First-principles data

We ran DFT (r2SCAN) on the V<sub>2</sub>Ru<sub>3</sub>Ir<sub>3</sub> (0001) surface [No. 187] and found that its γ<sub>surf</sub> is 2.55 J/m².
We ran r2SCAN+rVV10 on the Tl(OH)F<sub>2</sub>·H<sub>2</sub>O (010) surface [No. 8] and found that its γ<sub>surf</sub> is 0.48 J/m².
We ran DFT (r2SCAN) on the Zr<sub>6</sub>NiSb<sub>2</sub> (11-21) surface [No. 189] (spin-restricted) and found that its γ<sub>surf</sub> is 1.65 J/m².
When the B35 CoSn (0001) surface is calculated with DFT (r2SCAN), the γ<sub>surf</sub> is 1.06 J/m².
We ran DFT (r2SCAN) on the (110) surface of Tc2Si [I4/mmm] and found that its γ<sub>surf</sub> is 2.42 J/m².
We ran r2SCAN+rVV10 on the Al<sub>2</sub>TaSe<sub>4</sub> (01-13) surface [No. 164] and found that its γ<sub>surf</sub> is 0.05 J/m².
When the yttrium disilicate (102) surface [No. 92] is calculated with DFT (r2SCAN), the γ<sub>surf</sub> is 1.40 J/m².
We ran DFT (r2SCAN) on the Lu<sub>3</sub>Ru<sub>4</sub>Ge<sub>13</sub> (100) surface [No. 223] and found that its γ<sub>surf</sub> is 1.23 J/m².